Computed values

amorphous SiO2 surface bearing 4.1 OH groups per nm², reaction C4H10O3P* + H2 → BuPO3H2 + H* at a full inhibitor layer of butylphosphonic acid (bound by BuPO3H2 + OH* → PC4H10O3* + H2O; 3.4 per nm²), 1.45 nm² supercell / rev-vdW-DF2//r2SCAN+rVV10 (remark: r2SCAN+rVV10 missed its lab check on layers' densities and losses; one patch of a glass that a learned potential made; the slab has a lower form) / activation energy Ea referenced to the adsorbed state: 1.50 eV / transition-state level, with the zero of energy at the separated reactants: 1.39 eV / ΔEr for forming the adsorbed products from the non-interacting reactants: 0.50 eV / overall reaction energy, separated reactants to separated products: 1.70 eV / desorption energy of the gaseous by-product: 1.20 eV
Cl/Si(100)-(2×1) at one Cl per dimer atom, reaction SiHCl3 → SiHCl2* + Cl* (opening one of the surface's Si-Si bonds), 1.18 nm² supercell / HSE06-D3(BJ)//r2SCAN+rVV10 (remark: r2SCAN+rVV10 missed its lab check on barriers; a higher saddle may lie on the way; an unconfirmed saddle) / activation energy Ea referenced to the adsorbed state: 3.27 eV / transition-state level, with the zero of energy at the separated reactants: 2.94 eV
β-Si3N4(0001) slab capped with 6.0 OH/nm² and 6.0 NH/nm², etch step (*N)SiF3 + H2O(g) → *NH + SiF3(OH)(g) (H2O breaking the last Si-N back bond; once the site has reacted with 2 HF), 1.50 nm² surface cell / HSE06-D3(BJ)//r2SCAN+rVV10 with a ωB97M-V cluster correction (remark: r2SCAN+rVV10 missed its lab check on barriers; the surface is metastable, as it has a lower form) / forward barrier from the adsorbed state: 1.63 eV / transition-state energy minus the sum of the isolated reactant energies: 1.07 eV / reverse barrier from the adsorbed products: 2.15 eV
Si0.5Ge0.5(100)-(2×1), with one H on each dimer atom, etch step H2O2(g) → H2O (near the surface, with no covalent bond to it) + O (on its neighbour Si and the site's own Ge), with the surface's Si-Ge (the named bond) parted (the first reaction of H2O2 near the Ge-Si dimer bond of (*Ge)2(*SiH)GeH), 1.22 nm² surface cell / HSE06-D3(BJ)//r2SCAN+rVV10 with a ωB97M-V cluster correction (remark: r2SCAN+rVV10 missed its lab check on barriers; another bond may react more easily; one random arrangement of the alloy) / activation energy Ea, referenced to the adsorbed state: 1.32 eV / relative energy of the transition state, with the separated reactants as zero: 1.08 eV / reverse activation barrier, Ea,rev: 5.91 eV / overall energy barrier (largest energy rise from any state to any later state): 1.32 eV